Computed values

Within r²SCAN+U, UK2Br4Cl2 in C2/m, monoclinic is found to have an electron density of states mass of 5.3 m_e, an effective density of conduction states at 300 K of 3.1e+20 per cm³, a distance to the next conduction band of its spin of 0.00 eV, a distance to the conduction bottom of the other spin of 0.96 eV, a hole mass of 9.4 m_e and a hole density of states mass of 5.7 m_e.
Ra2PoF8 in Imm2 was studied in r2SCAN, where its nearest neighbours (Po–F) equals 2.12 Å and its nearest neighbours (Ra–F) equals 2.70 Å.
Within r2SCAN, ZrGeAs in P4/nmm, tetragonal is found to have an absorption of a small sphere in water (400 to 700 nm) of 10 μm²/μm³ and an absorption of a small sphere in water (700 to 1350 nm) of 6.6 μm²/μm³.
GdCu3O6H6Cl3 in P-3m1, trigonal was studied in r²SCAN+U, where its volume equals 11.8 Å³ per atom.
Ir3RuCo in C2/m, monoclinic was studied in r2SCAN, where its shear modulus equals 161 GPa, its Young's modulus equals 414 GPa, its Poisson ratio equals 0.29, its density equals 18.1 g/cm³, its hydrostatic bulk modulus equals 324 GPa and its universal anisotropy index equals 0.23.
Within r2SCAN, YSr2AsO6 in Fm-3m, cubic is found to have an energy of formation of -2.84 eV per atom.
Sn3Pt2NiCeLa2 in Amm2, orthorhombic was studied in r2SCAN, where its nearest neighbours (Ni–Sn) equals 2.73 Å, its nearest neighbours (Pt–Sn) equals 2.96 Å, its nearest neighbours (Ce–Pt) equals 3.06 Å and its nearest neighbours (La–Pt) equals 3.10 Å.
ordered Ba0.5Ca0.5Pd in Amm2, orthorhombic was studied in r2SCAN, where its volume equals 27.0 Å³ per atom.
MnTlCl3 in Pnma, orthorhombic was studied in r²SCAN+U+rVV10, where its log moment slope with log volume equals 0.01 and its hydrostatic bulk modulus equals 30.3 GPa.
Within r2SCAN, AlRu2La2 in C2/c, monoclinic is found to have a volume of 22.3 Å³ per atom.
La2MgCu4Si3 in P-4m2 was studied in r2SCAN, where its nearest neighbours (Cu–Si) equals 2.38 Å, its nearest neighbours (Mg–Cu) equals 2.53 Å and its nearest neighbours (La–Si) equals 3.16 Å.
Mo3VTa in Cmcm, orthorhombic was studied in r2SCAN, where its field gradient Vzz (Ta) equals 1.54 ×10²¹ V/m², its field gradient's asymmetry (Ta) equals 0.78, its quadrupole coupling size (Ta) equals 118 MHz, its highest NQR line (Ta) equals 23.7 MHz, its field gradient Vzz (V) equals -0.82 ×10²¹ V/m² and its field gradient's asymmetry (V) equals 0.13.
Within r2SCAN, CuSc2Si in P2_1/m, monoclinic is found to have a magnetisation of 0.13 T and a spin polarisation at Fermi level of 36 %.
CrTi4C5 in R-3m, rhombohedral was studied in r2SCAN, where its log moment slope with log volume equals 1.64 and its hydrostatic bulk modulus equals 262 GPa.
Ga7S10 in R32, rhombohedral was studied in r2SCAN, where its hole mass (in the ab plane) equals 37 m_e and its hole mass (along c) equals 2.8 m_e.
RhNiCaP2 in I4/mmm, tetragonal was studied in r2SCAN, where its energy of formation equals -0.96 eV per atom.
Ba5SiO4Cl6 in C2/c was studied in r2SCAN, where its mean Bader charge (Ba) equals 1.62 e, its mean Bader charge (Si) equals 3.28 e, its mean Bader charge (O) equals -1.61 e and its mean Bader charge (Cl) equals -0.82 e.
Within r2SCAN, NiCoY3 in C2/m, monoclinic is found to have a mean Bader charge (Y) of 1.17 e, a mean Bader charge (Co) of -1.97 e and a mean Bader charge (Ni) of -1.54 e.
PtRbP in P-6m2, hexagonal was studied in r²SCAN+rVV10, where its field gradient Vzz (Rb) equals -9.74 ×10²¹ V/m², its field gradient's asymmetry (Rb) equals 0.00, its quadrupole coupling size (Rb) equals 31.4 MHz, its highest NQR line (Rb) equals 15.7 MHz, its field gradient Vzz (P) equals 2.29 ×10²¹ V/m² and its field gradient's asymmetry (P) equals 0.00.
PaTi6Sn4 in R-3m was studied in r2SCAN, where its volume equals 20.2 Å³ per atom.
Within r²SCAN+U, TaCrPb2O6 in Fm-3m, cubic is found to have an energy above hull of 30 meV/atom, a density of 9.84 g/cm³ and a formation energy with spin-orbit coupling of -2.205 eV/atom.
Within r²SCAN+rVV10, PaHo2Rb2Se6 in C2/m, monoclinic is found to have a volume of 32.6 Å³ per atom.
Within HSE06, AgNiScF6 in P-31c is found to have a calculated band gap of 4.99 eV.
SnPdSe in Pca2_1, orthorhombic was studied in r2SCAN, where its states at Fermi level with spin-orbit coupling equals 0.04 per eV per atom.